* trigonal LaYO3 (P3m1, no. 156): DFT-r2SCAN cell volume per atom 15.0 Å^3/atom